Simulation summary

Task: estimate the N12 result for CaZnSi2N4 [#82] (remark: doubtful).
Answer: harmonic average of the effective mass of holes over crystal directions 3.077 m₀

Q: What does revTPSS give for W2SO5 [#99] (remark: doubtful)?
A: The harmonic average of the effective mass of holes over crystal directions is 1.318 m₀.

Task: estimate the SCAN+rVV10 result for KPbF2Br [Cmcm] (remark: doubtful).
Answer: harmonic average of the effective mass of holes over crystal directions 2.253 m₀

Q: What does GGA-PBEsol give for Ba4ZnHgO6 (barium zinc mercury oxide) [#9] (remark: doubtful)?
A: The harmonic average of the effective mass of holes over crystal directions is 2.633 m₀.

Q: What does DFT-LDA give for a sheet of TiP2O6F2 [P-3m1] (3 layers)?
A: The harmonic average of the effective mass of holes over crystal directions is 1.241 m₀.

Q: What does PBEsol+D3 give for CsIF [#139]?
A: The harmonic average of the effective mass of holes over crystal directions is 1.361 m₀, the G_Hill is 6.23 GPa, the Young's modulus (Voigt–Reuss–Hill average) is 16.92 GPa, the elastic stiffness coefficient c11 is 26.83 GPa and the elastic stiffness coefficient c12 is 10.52 GPa.

Task: estimate the GGA-PBEsol result for CsRb3Se12 (cesium rubidium selenide) [#1] (remark: doubtful: it relaxed to a cell whose proportions differ from the given one's by over 8%).
Answer: harmonic average of the effective mass of holes over crystal directions 1.498 m₀ and ΔH_mix relative to CsSe3 (P-1) and RbSe3 (P-1) 1.586 meV/atom

Q: What does rMS-RPBEl give for HfZr3O8 [Pm]?
A: The harmonic average of the effective mass of holes over crystal directions is 1.166 m₀ and the median optical transition energy E_med is 8.303 eV.

Task: estimate the r²SCAN result for Cd2SiF8 [#12] (remark: doubtful).
Answer: harmonic average of the effective mass of holes over crystal directions 2.565 m₀

Q: What does GLLB-SC give for Y4N2SSe2 [C2/m]?
A: The harmonic average of the effective mass of holes over crystal directions is 0.980 m₀.

Q: What does GGA-PBEsol give for Al4PN3 [Pm-3m]?
A: The harmonic average of the effective mass of holes over crystal directions is 0.416 m₀, the G_Hill is 157.8 GPa, the Young's modulus (Voigt–Reuss–Hill average) is 370.9 GPa, the ω_max(Γ) of the simulation cell is 703.5 cm-1, the Poisson's ratio (Voigt–Reuss–Hill average) is 0.175 and the longitudinal wave speed c_L in a polycrystal is 10.54 km s⁻¹.

Task: estimate the r²SCAN result for LuSc3C3 (lutetium scandium carbide) [#9].
Answer: harmonic average of the effective mass of holes over crystal directions 0.186 m₀, G_Hill 61.01 GPa, Young's modulus (Voigt–Reuss–Hill average) 155.0 GPa, ΔH_mix relative to Sc4C3 (I-43d) and Lu4C3 (I-43d) 9.627 meV/atom, Poisson's ratio (Voigt–Reuss–Hill average) 0.271 and longitudinal wave speed c_L in a polycrystal 5.741 km s⁻¹